Calculated properties

Formula	Space group	Theory	Remark	Mixing energy relative to RhIn and LaIn in the Pm-3m structure [meV per atom]
In4 La1 Rh3	Im-3m, #229	DFT-r2SCAN	doubtful: the cell and its end members may not have kept one structure	563.9